MnPS3 (C2/m), neutral H interstitial, 30-atom cell / vdW-DF (remark: doubtful) / total magnetic moment per cell: 0.014 μ_B / maximum site-projected spin moment: 4.294 μ_B
Sn3Si3N8 (P-6), N-site O (next to 3 Si), 1 in every 16 substituted / GGA-PBEsol (remark: doubtful) / total magnetic moment per cell: 0.122 μ_B / maximum site-projected spin moment: 0.006 μ_B
In4Ga2P3As3 (Cm), neutral P-on-Ga antisite defect (next to 1 As and 3 P), 36-atom supercell / r2SCAN+D4 / total magnetic moment per cell: 0.000 μ_B / maximum site-projected spin moment: 0.000 μ_B
Hf3ZrO8 (Pmm2), Hf-site Bi (site 1 of 2), 1 in every 6 substituted / r²SCAN / total magnetic moment per cell: 1 μ_B / maximum site-projected spin moment: 0.136 μ_B
alpha-quartz SiO2, Si-site Al, 1 in every 9 substituted / GGA-PBEsol / total magnetic moment per cell: 1 μ_B / maximum site-projected spin moment: 0.154 μ_B
SnSi5C6 (P3m1), C-site B (site 1 of 6), 1 in every 18 substituted / r²SCAN (remark: doubtful) / total magnetic moment per cell: 0.202 μ_B / maximum site-projected spin moment: 0.038 μ_B
tetragonal SrTiO3 (I4/mcm), neutral Ti vacancy, 40-atom cell / GGA-PBEsol (remark: doubtful: the moment doesn't fit the electron count, so bands are partly filled on this k-mesh) / total magnetic moment per cell: 2.502 μ_B / maximum site-projected spin moment: 0.353 μ_B
ZrSi4GeN8 (I-4), neutral N vacancy (next to 2 Si), 28-atom supercell / GGA-PBEsol / total magnetic moment per cell: 0.999 μ_B / maximum site-projected spin moment: 0.156 μ_B
ZnSiO3 (Imm2), neutral Zn vacancy, 30-atom supercell / AM05 / total magnetic moment per cell: 1.909 μ_B / maximum site-projected spin moment: 0.284 μ_B
Mg4SeTe3 (Cm), neutral Cu interstitial, 32-atom supercell / SCAN (remark: doubtful) / total magnetic moment per cell: 0.957 μ_B
pyrite-type RuS2, S-site Br, 1 in every 16 substituted / r²SCAN (remark: doubtful: the moment doesn't fit the electron count, so bands are partly filled on this k-mesh) / total magnetic moment per cell: 0.531 μ_B / maximum site-projected spin moment: 0.182 μ_B
Li3AlH6 (R-3), Ge substituting for Al (site 2 of 2), 1 in 4 / mBJ / total magnetic moment per cell: 1 μ_B / maximum site-projected spin moment: 0.289 μ_B
Ga2AlAs3 (Cm), neutral As vacancy (next to 1 Al and 3 Ga), 30-atom supercell / HSE (remark: doubtful) / total magnetic moment per cell: 1 μ_B
β-Zr2N2S, S-site As, doped with 25% arsenic / GGA-PBEsol (remark: doubtful) / total magnetic moment per cell: 0.101 μ_B / maximum site-projected spin moment: 0.049 μ_B
Tl2Ga2SSe3 (P3m1), Se-site P (site 2 of 3), doped with 16.7% phosphorus / PBE+D3(BJ) (remark: doubtful) / total magnetic moment per cell: 0.224 μ_B / maximum site-projected spin moment: 0.055 μ_B
wurtzite ZnO (P6_3mc), O-site N, doped with 12.5% nitrogen / PBEsol+U (remark: doubtful) / total magnetic moment per cell: 0.971 μ_B